Calculated properties

1. HgSiSbAs (I212121): PET-MAD-S 1.6 (machine-learned potential) modulus of rigidity (Hill average) 27.19 GPa, VRH-averaged elastic modulus E 70.50 GPa, Poisson's ratio (Hill) 0.296, vL (polycrystal) 3.803 km/s, transverse elastic wave velocity in the polycrystal 2.046 km/s, θD from elastic constants 226.2 K
2. B2PSb (I-42d), on the lattice of B2PAs: PET-MAD-S 1.6 (machine-learned potential) modulus of rigidity (Hill average) 136.1 GPa, VRH-averaged elastic modulus E 342.2 GPa, C11 366.1 GPa, C12 168.7 GPa, C13 171.0 GPa, C33 358.3 GPa
3. CS2 (Cmce), at 4 GPa: r²SCAN+D3(BJ) modulus of rigidity (Hill average) 8.82 GPa, VRH-averaged elastic modulus E 23.94 GPa, Poisson's ratio (Hill) 0.357
4. BeCuGaSe3 (Cm), Cm order with 57% unlike pairs: PET-OMat-S+D3(BJ) (machine-learned potential) modulus of rigidity (Hill average) 32.61 GPa, VRH-averaged elastic modulus E 84.62 GPa, highest Gamma-point phonon wavenumber of the calculated cell 563.8 cm⁻¹, ΔE relative to the Cm ordered structure (71% unlike pairs) 29.02 meV/atom, Poisson's ratio (Hill) 0.298, vL (polycrystal) 4.638 km/s
5. Hf5Bi4 intermetallic (I4/m, tetragonal): MACE-MPA-0 (machine-learned potential) modulus of rigidity (Hill average) 27.26 GPa, VRH-averaged elastic modulus E 69.50 GPa, C11 82.87 GPa, C12 49.50 GPa, C13 36.54 GPa, C33 62.34 GPa
6. MgCd2Te3 (magnesium cadmium telluride) (Imm2, orthorhombic): PET-MAD-S 1.6 (machine-learned potential) modulus of rigidity (Hill average) 11.26 GPa, VRH-averaged elastic modulus E 30.67 GPa, Poisson's ratio (Hill) 0.362, vL (polycrystal) 3.214 km/s, transverse elastic wave velocity in the polycrystal 1.493 km/s, θD from elastic constants 153.6 K
7. Sc4RhCo2Cd intermetallic (R-3m, rhombohedral): PET-OMat-S (machine-learned potential) modulus of rigidity (Hill average) 37.27 GPa, VRH-averaged elastic modulus E 99.42 GPa, C11 147.2 GPa, C12 82.47 GPa, C13 73.03 GPa, C33 145.6 GPa
8. LaZrCo2Ge2 (P-3m1): MACE-MPA-0 (machine-learned potential) modulus of rigidity (Hill average) 59.36 GPa, VRH-averaged elastic modulus E 149.8 GPa, C11 214.8 GPa, C12 82.54 GPa, C13 48.63 GPa, C33 169.7 GPa
9. SrCa4Bi2O2 (strontium calcium bismuth oxide) (Pmm2, orthorhombic): r2SCAN modulus of rigidity (Hill average) 32.84 GPa, VRH-averaged elastic modulus E 81.61 GPa, Poisson's ratio (Hill) 0.242, vL (polycrystal) 4.351 km/s, transverse elastic wave velocity in the polycrystal 2.537 km/s
10. ScPt2Hg intermetallic (P4/mmm, tetragonal): PBEsol (remark: doubtful: differences from other cells or methods may come from unequal k-meshes, smearings or other settings) modulus of rigidity (Hill average) 47.85 GPa, VRH-averaged elastic modulus E 131.4 GPa, C11 212.9 GPa, C12 153.0 GPa, C13 141.8 GPa, C33 250.2 GPa
11. Cu3O2 (copper oxide) (R-3m, rhombohedral): MACE-MPA-0 (machine-learned potential) modulus of rigidity (Hill average) 10.30 GPa, VRH-averaged elastic modulus E 27.86 GPa, C11 55.11 GPa, C12 34.94 GPa, C13 21.09 GPa, C33 34.70 GPa
12. BaCaIn2Bi4 intermetallic (Imma, orthorhombic): PET-OMAD-S (machine-learned potential) modulus of rigidity (Hill average) 9.00 GPa, VRH-averaged elastic modulus E 24.94 GPa, Poisson's ratio (Hill) 0.385, vL (polycrystal) 2.389 km/s, transverse elastic wave velocity in the polycrystal 1.033 km/s, θD from elastic constants 111.1 K
13. AlGa2N2P (Imm2): SevenNet-l3i5 (machine-learned potential) modulus of rigidity (Hill average) 49.02 GPa, VRH-averaged elastic modulus E 124.8 GPa, Poisson's ratio (Hill) 0.273, Vickers hardness (empirical model) 7.401 GPa, vL (polycrystal) 5.881 km/s, transverse elastic wave velocity in the polycrystal 3.288 km/s
14. Al3Ga4N4As3 (Imm2, orthorhombic): MACE-MPA-0 (machine-learned potential) (remark: doubtful: it relaxed to a cell whose proportions differ from the given one's by over 8%) modulus of rigidity (Hill average) 37.64 GPa, VRH-averaged elastic modulus E 99.72 GPa, Poisson's ratio (Hill) 0.325, Vickers hardness (empirical model) 5.683 GPa, vL (polycrystal) 5.475 km/s, transverse elastic wave velocity in the polycrystal 2.789 km/s
15. NiAgRu6 intermetallic (P2/m, monoclinic): MACE-MPA-0 (machine-learned potential) modulus of rigidity (Hill average) 128.8 GPa, VRH-averaged elastic modulus E 327.7 GPa, Poisson's ratio (Hill) 0.272, vL (polycrystal) 6.001 km/s, transverse elastic wave velocity in the polycrystal 3.357 km/s, θD from elastic constants 461.1 K
16. Cs4KCuO2Te (P4/mmm, tetragonal): PBEsol modulus of rigidity (Hill average) 7.50 GPa, VRH-averaged elastic modulus E 20.06 GPa, C11 36.59 GPa, C12 8.61 GPa, C13 13.45 GPa
17. RbIn3I4 (Cmmm): SevenNet-0 (machine-learned potential) modulus of rigidity (Hill average) 2.85 GPa, VRH-averaged elastic modulus E 8.02 GPa, Poisson's ratio (Hill) 0.409, vL (polycrystal) 2.131 km/s, transverse elastic wave velocity in the polycrystal 0.835 km/s, θD from elastic constants 77.71 K
18. Hf3Ir4Si4 (Immm): SevenNet-l3i5 (machine-learned potential) modulus of rigidity (Hill average) 49.98 GPa, VRH-averaged elastic modulus E 139.8 GPa, Poisson's ratio (Hill) 0.399, vL (polycrystal) 4.676 km/s, transverse elastic wave velocity in the polycrystal 1.920 km/s, θD from elastic constants 258.0 K
19. LaCoNb2O7Cl (P4/mmm, tetragonal): PET-OMat-S (machine-learned potential) modulus of rigidity (Hill average) 47.92 GPa, VRH-averaged elastic modulus E 128.6 GPa, C11 235.3 GPa, C12 35.44 GPa, C13 110.6 GPa, C33 263.8 GPa
20. Pt4Ni3PdAu4In4 (I4mm): PET-OMat-S (machine-learned potential) modulus of rigidity (Hill average) 26.09 GPa, VRH-averaged elastic modulus E 73.83 GPa, C11 155.7 GPa, C12 134.6 GPa, C13 142.7 GPa, C33 152.9 GPa
21. Ge6SnSSe6 (R3m, rhombohedral): PBEsol (remark: doubtful: it relaxed to a cell whose proportions differ from the given one's by over 8%) modulus of rigidity (Hill average) 29.57 GPa, VRH-averaged elastic modulus E 73.74 GPa, C11 112.9 GPa, C12 24.51 GPa, C13 31.50 GPa, C33 56.22 GPa
22. Lu2Fe2O3Se2 (I4/mmm, tetragonal): MACE-MPA-0 (machine-learned potential) modulus of rigidity (Hill average) 47.41 GPa, VRH-averaged elastic modulus E 117.3 GPa, C11 190.8 GPa, C12 59.60 GPa, C13 39.62 GPa, C33 79.45 GPa
23. BaSrCo2Rh4In8 (P2/m, monoclinic): PET-OMat-S (machine-learned potential) modulus of rigidity (Hill average) 27.79 GPa, VRH-averaged elastic modulus E 72.19 GPa, Poisson's ratio (Hill) 0.299, vL (polycrystal) 3.513 km/s, transverse elastic wave velocity in the polycrystal 1.881 km/s, θD from elastic constants 222.9 K
24. CrPt2Cd intermetallic (P4/mmm, tetragonal): SevenNet-l3i5 (machine-learned potential) modulus of rigidity (Hill average) 59.21 GPa, VRH-averaged elastic modulus E 163.1 GPa, highest Gamma-point phonon wavenumber of the calculated cell 330.5 cm⁻¹, Poisson's ratio (Hill) 0.377, vL (polycrystal) 4.598 km/s, transverse elastic wave velocity in the polycrystal 2.043 km/s